CuAgCo<sub>6</sub> (space group C2/m), neutral silver vacancy (VAg), 32-atom supercell by DFT (PBEsol) => mean outward shift of the defect site's first shell of neighbours -0.125 Å, largest shift of a host atom 0.224 Å
Al<sub>4</sub>Pt<sub>2</sub>RhRu (space group P4mm), neutral aluminum vacancy (VAl) (next to 8 Pt), 32-atom supercell by DFT (r2SCAN) => mean outward shift of the defect site's first shell of neighbours -0.019 Å, largest shift of a host atom 0.068 Å
Al<sub>2</sub>ZnCuY (space group I4mm), neutral antisite aluminum on the yttrium sublattice (AlY), 25-atom supercell by DFT (r2SCAN) => mean outward shift of the defect site's first shell of neighbours -0.004 Å, largest shift of a host atom 0.117 Å
RbMg4P2As (space group P4/mmm), neutral Mg vacancy, 32-atom cell by DFT (r2SCAN) => mean outward shift of the defect site's first shell of neighbours 0.077 Å, largest shift of a host atom 0.170 Å
Fe<sub>9</sub>W<sub>2</sub>Hf (space group R-3m), neutral tungsten vacancy (VW), 36-atom supercell by DFT (r2SCAN) => mean outward shift of the defect site's first shell of neighbours -0.003 Å, largest shift of a host atom 0.117 Å
Ag3CuIn8 (space group P422), neutral Cu-on-Ag antisite (site 1 of 3), 24-atom cell by DFT (r2SCAN) => mean outward shift of the defect site's first shell of neighbours -0.081 Å, largest shift of a host atom 0.091 Å
Hf2ZnC (space group R-3m), neutral Zn vacancy, 28-atom cell by DFT (r2SCAN) => mean outward shift of the defect site's first shell of neighbours 0.005 Å, largest shift of a host atom 0.033 Å
SnPdY (space group P31m), neutral antisite palladium on the yttrium sublattice (PdY), 27-atom supercell by DFT (r2SCAN) => mean outward shift of the defect site's first shell of neighbours -0.064 Å, largest shift of a host atom 0.257 Å
Pd<sub>12</sub>NbSc<sub>3</sub> (space group P4/mmm), neutral antisite scandium on the palladium sublattice (ScPd) (site 1 of 5), 32-atom supercell by DFT (r2SCAN) => mean outward shift of the defect site's first shell of neighbours -0.016 Å, largest shift of a host atom 0.046 Å
AlZnLa (space group C2/m), neutral aluminum vacancy (VAl), 24-atom supercell by DFT (r2SCAN) => mean outward shift of the defect site's first shell of neighbours 0.112 Å, largest shift of a host atom 0.281 Å
Zn<sub>4</sub>PdPt<sub>3</sub>Ba<sub>2</sub> (space group P-4m2), neutral zinc vacancy (VZn) (site 2 of 3), 30-atom supercell by DFT (r2SCAN) => mean outward shift of the defect site's first shell of neighbours 0.131 Å, largest shift of a host atom 0.131 Å
CoPt9Cu2 (space group P4/mmm), neutral Pt vacancy (site 4 of 4), 48-atom cell by DFT (r2SCAN) => mean outward shift of the defect site's first shell of neighbours -0.054 Å, largest shift of a host atom 0.094 Å
ordered PbS<sub>0.25</sub>Se<sub>0.75</sub> (space group P4/mmm), neutral antisite selenium on the lead sublattice (SePb) (next to 4 S and 2 Se), 32-atom supercell by DFT (r2SCAN) => mean outward shift of the defect site's first shell of neighbours -0.045 Å, largest shift of a host atom 0.420 Å
Al<sub>7</sub>Ag<sub>5</sub>Y (space group C2), neutral silver vacancy (VAg) (next to 4 Ag and 6 Al), 26-atom supercell by DFT (r2SCAN) => mean outward shift of the defect site's first shell of neighbours -0.074 Å, largest shift of a host atom 0.180 Å
Ga3PAsSb (space group P-4m2), neutral P-on-As antisite, 24-atom cell by DFT (r2SCAN) => mean outward shift of the defect site's first shell of neighbours -0.061 Å, largest shift of a host atom 0.068 Å
Al<sub>7</sub>P<sub>2</sub>As<sub>3</sub>Sb<sub>2</sub> (space group R3m), neutral antisite phosphorus on the antimony sublattice (PSb) (site 2 of 2), 56-atom supercell by DFT (r2SCAN) => mean outward shift of the defect site's first shell of neighbours -0.194 Å, largest shift of a host atom 0.272 Å
In4Ga2As3Sb3 (space group P3m1), neutral Sb vacancy (site 2 of 3), 36-atom cell by DFT (r2SCAN) => mean outward shift of the defect site's first shell of neighbours -0.597 Å, largest shift of a host atom 0.672 Å
W<sub>3</sub>VSe<sub>8</sub> (space group Pmm2), neutral tungsten vacancy (Vac<sub>W</sub>) (site 3 of 3), 24-atom supercell by r2SCAN+D3(BJ) => mean outward shift of the defect site's first shell of neighbours 0.006 Å, largest shift of a host atom 0.095 Å
CuPdHf (space group P4/nmm), neutral antisite palladium on the hafnium sublattice (PdHf), 24-atom supercell by DFT (r2SCAN) => mean outward shift of the defect site's first shell of neighbours -0.019 Å, largest shift of a host atom 0.056 Å
Lu2GeSiO7 (space group Cm), neutral O vacancy (site 2 of 5), 33-atom cell by hybrid DFT (HSE06) => mean outward shift of the defect site's first shell of neighbours 0.039 Å, largest shift of a host atom 0.785 Å
ordered SnS<sub>0.75</sub>SeTe<sub>0.25</sub> (space group Pm), neutral antisite tin on the sulfur sublattice (SnS) (site 3 of 3), 24-atom supercell by r2SCAN+D3(BJ) => mean outward shift of the defect site's first shell of neighbours 0.066 Å, largest shift of a host atom 0.584 Å
Ni<sub>4</sub>ZrP<sub>2</sub> (space group P4<sub>2</sub>/mnm), neutral zirconium vacancy (VZr), 28-atom supercell by DFT (r2SCAN) => mean outward shift of the defect site's first shell of neighbours -0.017 Å, largest shift of a host atom 0.096 Å
Co<sub>9</sub>MoTi<sub>2</sub> (space group R3m), neutral cobalt vacancy (VCo) (site 2 of 3), 36-atom supercell by DFT (r2SCAN) => mean outward shift of the defect site's first shell of neighbours -0.029 Å, largest shift of a host atom 0.151 Å
Rh3CoGa4 (space group P4/mmm), neutral Co vacancy, 32-atom cell by DFT (PBEsol) => mean outward shift of the defect site's first shell of neighbours -0.060 Å, largest shift of a host atom 0.060 Å